Computed values

formula	method	surface energy γ [J/m2]	average surface stress [N/m]	absolute chemical potential offset from the nearest phase boundary [eV]	segregation energy E$_{seg}$ [eV]
Ge solute in (001)-oriented Si (+4% strain) in contact with Br at Δμ = −0.3 eV	LDA	0.525	0.319	0.81	-0.0431